Computed values

## LiNbO3-type ZnTiO3 (R3c), (11-20) surface, 7.7 Å film
GGA-PBE results
surface energy per unit area: 0.95 J m-2

## ordered AlAs$_{0.75}$Sb$_{0.25}$ (R3m)
GGA-PBE results
a: 4.143 Å
c: 40.62 Å

## Ti$_2$ZrSr$_3$O$_9$ (P-3), substitutional Bi impurity at the Ti site ($\mathrm{Bi_{Ti}}$), on 1 of 6 sublattice sites
SevenNet-l3i5 (machine-learned potential) results
substitutional energy: 7.61 eV

## SiGe (Cm), Sb substituting for Ge (next to 1 Ge and 3 Si), under -1% of biaxial strain in the (10-10) plane ({211} on the underlying cubic axes), 1 in 27
GGA-PBEsol results
a: 6.869 Å
b-axis lattice constant: 3.892 Å
c: 9.521 Å
mean distance between the dopant and its 4 nearest neighbours: 2.575 Å
change in average atomic volume: 0.696 %

## In$_3$P$_2$As (Pm)
PET-OMat-S (machine-learned potential) results
E$_{form}$: -0.23 eV/atom

## Pb4Te3S (Pm-3m)
GGA-PBE results
volume: 33.8 Å3/atom

## ordered Ta$_{1.5}$Nb$_{0.5}$C (P2/m)
PET-OMat-S (machine-learned potential) results
K$_0$: 226 GPa

## ordered Mg$_{0.2}$Zn$_{0.8}$S(100) surface (Imm2), 7.6 Å thin film
PET-OMat-S (machine-learned potential) results
surface energy per unit area: 0.43 J m-2

## Al$_2$CuPt (P4mm), substitutional Ni impurity at the Pt site ($\mathrm{Ni_{Pt}}$), on 1 of 8 sublattice sites
r²SCAN results
average DOS within approximately ±0.4 eV of the Fermi level: 0.307 states/eV per atom

## wurtzite MgO
GGA-PBEsol results
computed E$_{gap}$: 3.37 eV
expt.: MgO (rock-salt, Fm-3m): band gap 8.0 eV (approximate value)

## alpha-GeS
rev-vdW-DF2 results
E$_{form}$: -0.40 eV/atom
expt.: formation enthalpy -69 kJ/mol (orthorhombic)

## B4N3P (R-3m), sheet, 1 layer
HSE06@PBE results
computed E$_{gap}$: 4.39 eV

## rutile HfO2 (P42/mnm), (001) surface, 8.1 Å film
GGA-PBE results
CBM depth below vacuum: 2.10 eV
expt.: HfO2 (phase not stated): electron affinity 2.5 eV

## ordered Si$_{0.5}$Ge$_{0.25}$Sn$_{0.25}$ (P3m1)
rSCAN results
remark: doubtful: it includes the strain energy of another functional's geometry
E$_{form}$: 0.13 eV/atom

## PdPt$_3$Mo$_2$ (Pmm2)
GGA-PBEsol results
volume: 14.8 Å3/atom

## KLiZnS2 (I-4m2), (100) surface, 7.8 Å film
PBE0@PBE results
computed minimum direct band gap: 4.475 eV

## AgCuAs₂S₂ (Pmn2₁), neutral copper on the sulfur site (next to 3 Ag and 1 As), 24-atom cell, from the pure elements
GGA-PBE results
energy of formation: 2.03 eV

## NiSi, (100) film, about 8 Å thick
GGA-PBEsol results
workfunction: 4.88 eV

## Si(111) surface, H-terminated 12.6 Å slab
HSE06@PBE results
computed minimum direct band gap: 2.428 eV
expt.: bulk Si (Fd-3m): smallest direct gap 3.4 eV (298 K, at Γ)

## Cd2SbTaAs4 (Pmm2), Si substituting for As (next to 2 Cd and 2 Sb), 1 in 16
GGA-PBEsol results
a: 4.191 Å
b-axis lattice constant: 8.744 Å
c: 5.999 Å
mean distance between the dopant and its 4 nearest neighbours: 2.583 Å
change in average atomic volume: -0.832 %

## ordered Mg$_{0.5}$Zn$_{0.5}$F$_2$(100) surface (P-42$_1$m), 7.1 Å thin film
GGA-PBEsol results
computed minimum direct band gap: 4.798 eV

## CoTe2 (Pnnm), Ni substituting for Co, 1 in 8
AM05 results
average DOS within approximately ±0.4 eV of the Fermi level: 0.711 states/eV per atom

## Pt4O4SeS3 (P3m1)
DFT-LDA results
computed E$_{gap}$: 0.40 eV

## HfZrS4 (C2/m), sheet, 2 layers
DFT-LDA results
ionization potential (IP): 6.55 eV